{"formula": "4H-SiC", "sg": "No. 186", "case": "Ir substitutional on Si (Ir_Si), on the hexagonal site of Si, net spin 2 μB at charge -1 and 3 μB at charge -2", "xc": "HISS", "remark": "such values missed their lab check", "reorganisation energy λ for q = -1, starting at the q = -2 equilibrium geometry [eV]": 0.32, "Huang–Rhys factor on the q = -1 potential energy surface, starting from the q = -2 structure": 4.2, "effective phonon energy ħΩ in charge state -1, along the -1/-2 configuration coordinate [meV]": 66, "reorganisation energy λ for q = -2, starting at the q = -1 equilibrium geometry [eV]": 0.32, "Huang–Rhys factor on the q = -2 potential energy surface, starting from the q = -1 structure": 4.2, "effective phonon energy ħΩ in charge state -2, along the -1/-2 configuration coordinate [meV]": 67}